| Formula | Space group | Functional | Remark | Formation enthalpy [eV atom⁻¹] |
|---|---|---|---|---|
| NiPtCuAl3 | Pmm2 | HSE06 hybrid DFT | doubtful: it includes the strain energy of another functional's geometry | -0.3 |